gaseous Si(NEt2), name: (diethylamido)silicon
functional: G0W0@ωB97X-D3(BJ)//ωB97X-D3(BJ)
remark: not checked against measurements
negative of the energy of occupied level 7 relative to vacuum, counted from the highest, degenerate levels grouped: 13.3 eV
negative of the energy of occupied level 8 relative to vacuum, counted from the highest, degenerate levels grouped: 13.4 eV
negative of the energy of occupied level 9 relative to vacuum, counted from the highest, degenerate levels grouped: 14.0 eV
negative of the energy of occupied level 10 relative to vacuum, counted from the highest, degenerate levels grouped: 14.6 eV
negative of the energy of occupied level 11 relative to vacuum, counted from the highest, degenerate levels grouped: 14.7 eV
negative of the energy of occupied level 12 relative to vacuum, counted from the highest, degenerate levels grouped: 15.3 eV